Calculated properties

## orthorhombic Ba3CoRu2O9 (Cmcm, #63)
r2SCAN+U results
mean atomic volume: 13.6 Å³ per atom

## olivine-type Mg2GeSe4, T = 300 K
r2SCAN meta-GGA results
lattice thermal conductivity along the a axis within a single 100 nm grain: 1.3 W/m·K
b-axis κ_ph within one 100 nm crystallite: 1.9 W/m·K
intragranular κ_lat along the c axis (grain size 100 nm): 2.5 W/m·K

## CaAg(CO3)2 (C2/c)
r2SCAN and HSE06 results
remark: has imaginary modes
ε_∞: 5.01
real part of the refractive index: 2.24
n_max − n_min: 1.169
below-bandgap Fresnel reflectance: 0.146
electronic dipole polarizability: 16.8 Å³ per formula unit
highest infrared-active longitudinal optical mode frequency: 1626 cm-1

## hexagonal WSe2 (P-6m2, #187), T = 300 K
r2SCAN+rVV10 results
phonon frequency at 50% of cumulative κ_lat (grain size 100 nm): 80 cm-1
phonon frequency at 90% of cumulative κ_lat (grain size 100 nm): 120 cm-1